DFT results

With LDA, we obtain for a freestanding sheet of ordered GaTe0.5Se0.5 [P3m1, trigonal] (layer number N = 1) (remark: doubtful) an electron affinity of 3.88 eV. Calculations on a (010)-oriented film of LuYO4 (slab thickness of about 7 Å, indexed in the ordered cell, Lu atoms nearest the surface replaced with La) with GGA-PBEsol yield a mean distance to the nearest neighbour of 1.949 Å, a height between the outermost atoms of 5.749 Å and a distance from a replaced site to the nearest atom of the rest of the film of 2.269 Å. Calculations on a FrRbCu2Te2(010) slab [Cm, monoclinic] (4.3 Å thick film) with r²SCAN yield an ionization potential of 4.14 eV. With SOGGA, we obtain for germanium-site silicon in tetragonal spinel GeCu2O4 (substituted fraction x = 1/4) a net spin moment of the cell of 0.000 μB and a largest spin moment on one atom of 0.561 μB. Calculations on a Pt2PdNi4(11-20) slab [R3m, rhombohedral] (6.6 Å thick film) with r²SCAN yield a mean distance to the nearest neighbour of 2.464 Å, a distance between the film's outermost nuclei of 5.396 Å and a shortest distance between two atoms of 2.296 Å. Calculations on a neutral vacancy on the manganese sublattice in V3MnGa2C2 [P3m1, trigonal] (32 atoms/cell) with r²SCAN+rVV10 yield a density of states within about 0.4 eV of the Fermi level of 0.432 states/eV per atom, a spin polarisation near the Fermi level of -7.61 % and a largest spin moment on one atom of 2.588 μB. With PBEsol+DMFT, we obtain for germanium-site platinum in Fe3Ge [Fm-3m, cubic] (substituted fraction x = 1/8) a largest lasting moment of a d shell in the paramagnet of 2.409 μB and a largest instantaneous moment of a d shell of 2.658 μB. With r²SCAN+SOC, we obtain for a TlZnCl3(001) slab [C2/m, monoclinic] (9.7 Å thick film) (remark: doubtful: it includes the strain energy of another functional's geometry) a surface energy of 0.07 J/m2. Calculations on Li8Be4Sn3Ge [P-43m] with rSCAN (remark: doubtful: it includes the strain energy of another functional's geometry) yield a formation energy of -0.19 eV/atom. With r²SCAN, we obtain for silver-site bismuth in RhAgF6 [R-3, rhombohedral] (substituted fraction x = 1/4) a density of states within about 0.4 eV of the Fermi level of 0.390 states/eV per atom, a spin polarisation near the Fermi level of -72.84 %, a net spin moment of the cell of 6 μB and a largest spin moment on one atom of 0.681 μB. With r²SCAN, we obtain for a TaNb2Co9(0001) slab [R-3m, rhombohedral] (6.2 Å thick film) a density of states within about 0.2 eV of the Fermi level of 0.709 states/eV per atom, a spin polarisation near the Fermi level of -30.20 % and a largest spin moment on one atom of 1.370 μB. With GGA-PBEsol, we obtain for silicon-site lead in NpNi2Si2 [I4/mmm, tetragonal] (substituted fraction x = 1/16) a largest spin moment on one atom of 3.316 μB.